reaction chd* → cyclo[CH2CHCHCHCHCH]* + H* on Ru(0001) precovered with 1.9 chd per nm², 1.59 nm² cell, chd: 1,3-cyclohexadiene by harmonic transition-state theory on RPBE//rev-vdW-DF2 (remark: may be too fast, as any rise to the separated fragments isn't counted; the reactant is unbound in this method, so this means little) => base-10 logarithm of the forward reaction rate constant in s⁻¹ at 200 °C 12.4, base-10 logarithm of the forward reaction rate constant in s⁻¹ at 300 °C 12.5, base-10 logarithm of the forward reaction rate constant in s⁻¹ at 400 °C 12.6
elementary step HCOOH* → CHOH* + O* on PF3-covered Ir(111) with 2.9 preadsorbed PF3 per nm², lateral cell area: 1.03 nm² by harmonic transition-state theory on RPBE//rev-vdW-DF2 => base-10 logarithm of the forward reaction rate constant in s⁻¹ at 200 °C -1.2, base-10 logarithm of the forward reaction rate constant in s⁻¹ at 300 °C 1.1, base-10 logarithm of the forward reaction rate constant in s⁻¹ at 400 °C 2.7, log10 of the site-normalized backward rate constant in s⁻¹ at unit coverages, 300 °C 4.9
bond-breaking step that turns adsorbed SiCl2N(CH3)2 into adsorbed SiClN(CH3)2 plus chlorine adatom on Co/Si-terminated CoSi2(110) by harmonic transition-state theory on optB88-vdW//rev-vdW-DF2 (remark: the same calculation in rev-vdW-DF2 missed its lab check on barriers) => base-10 logarithm of the forward reaction rate constant in s⁻¹ at 200 °C 10.7, base-10 logarithm of the forward reaction rate constant in s⁻¹ at 300 °C 11.3, base-10 logarithm of the forward reaction rate constant in s⁻¹ at 400 °C 11.7, log10 of the site-normalized backward rate constant in s⁻¹ at unit coverages, 300 °C 12.9
surface reaction MoOCl4_ad → MoOCl3_ad + Cl_ad on Si-terminated MoSi2(112) (tetragonal phase) in the presence of 7.3 coadsorbed H per nm², lateral cell area: 1.24 nm² by harmonic transition-state theory on RPBE//rev-vdW-DF2 (remark: the layer rearranges into a higher form than its reference, and a lower one may exist; the saddle has no imaginary mode on a rigid slab; the surface itself rearranges; may be too fast, as any rise to the separated fragments isn't counted) => base-10 logarithm of the forward reaction rate constant in s⁻¹ at 200 °C 9.9, base-10 logarithm of the forward reaction rate constant in s⁻¹ at 300 °C 10.3, base-10 logarithm of the forward reaction rate constant in s⁻¹ at 400 °C 10.7